{"formula": "NaBiO3", "sg": "R3c, rhombohedral", "xc": "r2SCAN meta-GGA", "bulk modulus [GPa]": 108}
{"formula": "Ni2Pd4Zn5Sb2", "sg": "R-3m", "xc": "r2SCAN meta-GGA", "volume [Å³ per atom]": 16.2}
{"formula": "LaPtGa6", "sg": "P4/mmm", "xc": "r2SCAN meta-GGA", "net magnetic moment [μB per atom]": 0.00}
{"formula": "TeSe5", "sg": "C2, monoclinic", "xc": "HSE06 hybrid DFT", "calculated band gap [eV]": 1.39}